Calculated properties

Compound  Symmetry  Method  Result
CuSr2O4  I4/mmm  r²SCAN  average Bader volume of Sr 15.9 Å^3; average Bader volume of Cu 6.9 Å^3; average Bader volume of O 13.0 Å^3
NiFeSc2C  P4/mmm  HSE06  calculated bandgap 0.0 eV
Ti2Sc2CSb2  I4/mmm  r²SCAN  compression modulus 94 GPa
IrKRbF6  P312  r²SCAN  E_f -2.4 eV per atom
In2Ca3Cl8  C2/m  r²SCAN+rVV10  zz component of the In electric-field-gradient tensor in its principal axis system -1.66 ×10²¹ V/m²; asymmetry parameter η of the In EFG tensor 0.16; magnitude of the In quadrupole coupling constant 31.0 MHz; highest In NQR frequency 5.15 MHz
CuPd2La3  P4/mmm  r²SCAN  E_f -0.5 eV per atom
Pt4MnSc3  P4/mmm  r²SCAN  atomic volume 17 A^3/atom
Ga8SbAs7  F-43m  r²SCAN  occupied Sb 5p band center relative to the valence band maximum -2.72 eV; number of 4s electrons per arsenic atom in filled states 1.4; occupied As 4s band center relative to the valence band maximum -11.14 eV; number of 4p electrons per arsenic atom in filled states 3.6; occupied As 4p band center relative to the valence band maximum -3.19 eV
GaEu2I  P21/m  r²SCAN+rVV10  average Bader charge of Eu 1.11 e; average Bader charge of Ga -1.36 e; average Bader charge of I -0.87 e
lithium barium orthosilicate (Li2BaSiO4)  P63cm  r²SCAN+SOC  r2SCAN Eg w/ SOC 5.32 eV
SnPd4Mg3  I4/mmm  r²SCAN  dNN(Mg–Pd) 2.76 Å; dNN(Pd–Sn) 2.76 Å
spinel Sc2MnSe4  -  HSE06  calculated lowest direct bandgap 1.89 eV
Hf2Zn3In  Fmmm  r²SCAN  L* (CIELAB colour) 74; CIE 1976 a* coordinate 1; b* value 5; chroma (C*ab) 6
Ti2Sr2O5  Pbam  r²SCAN+U  zz component of the Sr electric-field-gradient tensor in its principal axis system 2.13 ×10²¹ V/m²; asymmetry parameter η of the Sr EFG tensor 0.02; magnitude of the Sr quadrupole coupling constant 15.7 MHz; highest Sr NQR frequency 2.62 MHz; zz component of the Ti electric-field-gradient tensor in its principal axis system -2.51 ×10²¹ V/m²; asymmetry parameter η of the Ti EFG tensor 0.98
AuSnNb2S4  P-3m1  r²SCAN  modulus of rigidity 36.6 GPa; Young's modulus 96.3 GPa; Poisson's ratio 0.32; calculated density 6.54 g/cm^3; bulk modulus 85.7 GPa; universal anisotropy index A^U 3.1
Tl2Mn3F8  C2/m  r²SCAN+U shifted to the HSE06 gap  static refractive index n(0) 1.62; high-frequency dielectric constant 2.62; n(589 nm) 1.64; birefringence in the long-wavelength limit 0.013; birefringence value (Δn) at λ = 589 nm 0.016; V-number 35